First-principles data

* InGaZnO₄ (amorphous, low density, 4.75 g/cm³), H on metal at an O vacancy holding two H (charge 0): LAK on r2SCAN geometries (remark: such values missed their lab check, which had only other elements; a learned potential made the glass; some sites include a lasting rearrangement of the glass) ²H quadrupole coupling e²qQ/h (C_Q), average magnitude over 20 sites 0.064 MHz, ²H quadrupole coupling e²qQ/h (C_Q), smallest magnitude among 20 sites 0.031 MHz, maximum magnitude of the ²H quadrupolar coupling constant C_Q over 20 sites 0.099 MHz, site-to-site variation in the absolute ²H quadrupole coupling constant C_Q (1σ, 20 sites) 0.019 MHz, size of the quadrupole coupling C_Q of ²H, mean over the 5 sites where it's bonded to 1 Ga and 1 Zn 0.077 MHz, average of abs(C_Q) for hydrogen-2 over the 3 sites where it is bound to 2 In 0.054 MHz
* bare AlN(10-10), ordered monolayer of the carboxylic acid C7HF5O2 (R-COOH → RCOO* + H*, R = pentafluorophenyl, H* on a surface anion), 3.24 molecules per nm², 2 per cell: rev-vdW-DF2 avg. no. of bonds to substrate 2 per molecule, mean molecule–substrate oxygen–aluminum bond distance 1.89 Å